First-principles data

## VInO3 (C2/c), randomly mixed alloy
r2SCAN+U results
average nearest-neighbor distance d(V–O): 2.06 angstrom
average nearest-neighbor distance d(In–O): 2.18 angstrom

## CaCr0.5V1.5O4 (P2_1/c), randomly mixed alloy
r2SCAN+U results
average nearest-neighbor distance d(V–O): 2.04 angstrom
average nearest-neighbor distance d(Cr–O): 2.02 angstrom

## CdSi0.633Sn0.367P2 (I-42d), randomly mixed alloy
r2SCAN+rVV10 results
average nearest-neighbor distance d(Sn–P): 2.49 angstrom
average nearest-neighbor distance d(Si–P): 2.26 angstrom

## Ga0.25In0.75N (P6_3mc), randomly mixed alloy
r²SCAN results
average nearest-neighbor distance d(In–N): 2.16 angstrom
average nearest-neighbor distance d(Ga–N): 1.98 angstrom

## Zn0.25Cd0.75TiO3 (R-3), random alloy
r²SCAN results
average nearest-neighbor distance d(Zn–O): 2.19 angstrom
average nearest-neighbor distance d(Cd–O): 2.30 angstrom

## Au0.746Pd0.254 (Fm-3m), randomly mixed alloy
r²SCAN results
mean separation between nearest-neighbor palladium atoms: 2.87 angstrom
average nearest-neighbor distance d(Pd–Au): 2.86 angstrom
mean separation between nearest-neighbor gold atoms: 2.89 angstrom

## Bi0.5Lu0.5VO4 (I4_1/a), randomly mixed alloy
r²SCAN results
average nearest-neighbor distance d(Lu–O): 2.34 angstrom
average nearest-neighbor distance d(Bi–O): 2.43 angstrom

## Cu2ZnSn0.125Ge0.875S4 (I-4), randomly mixed alloy
r²SCAN results
average nearest-neighbor distance d(Sn–S): 2.42 angstrom
average nearest-neighbor distance d(Ge–S): 2.26 angstrom

## PbSe0.622S0.378 (Fm-3m), random alloy
r2SCAN+rVV10 results
average nearest-neighbor distance d(Pb–Se): 3.06 angstrom
average nearest-neighbor distance d(Pb–S): 3.00 angstrom

## Sr2Co0.75Ca0.25WO6 (P-1), randomly mixed alloy
r2SCAN+U results
average nearest-neighbor distance d(Co–O): 2.11 angstrom
average nearest-neighbor distance d(Ca–O): 2.24 angstrom

## ScTa0.75Nb0.25O4 (P2/c), randomly mixed alloy
r²SCAN results
average nearest-neighbor distance d(Nb–O): 2.01 angstrom
average nearest-neighbor distance d(Ta–O): 2.00 angstrom

## Cr0.067Pb0.933Te (Fm-3m), randomly mixed alloy
r2SCAN+rVV10 results
average nearest-neighbor distance d(Pb–Te): 3.24 angstrom
average nearest-neighbor distance d(Cr–Te): 2.99 angstrom

## GeS0.75Se1.25 (I-42d), randomly mixed alloy
r2SCAN+rVV10 results
average nearest-neighbor distance d(Ge–Se): 2.36 angstrom
average nearest-neighbor distance d(Ge–S): 2.24 angstrom

## GeSe1.792S0.208 (Fdd2), random alloy
r2SCAN+rVV10 results
average nearest-neighbor distance d(Ge–Se): 2.37 angstrom
average nearest-neighbor distance d(Ge–S): 2.24 angstrom

## Zn0.25Co0.75Pt (P4/mmm), randomly mixed alloy
r²SCAN results
mean separation between nearest-neighbor cobalt atoms: 2.69 angstrom
average nearest-neighbor distance d(Co–Zn): 2.81 angstrom
average nearest-neighbor distance d(Co–Pt): 2.66 angstrom
mean separation between nearest-neighbor zinc atoms: 2.78 angstrom
average nearest-neighbor distance d(Zn–Pt): 2.66 angstrom

## Ca0.75Sr0.25WO4 (I4_1/a), randomly mixed alloy
r²SCAN results
average nearest-neighbor distance d(Sr–O): 2.55 angstrom
average nearest-neighbor distance d(Ca–O): 2.47 angstrom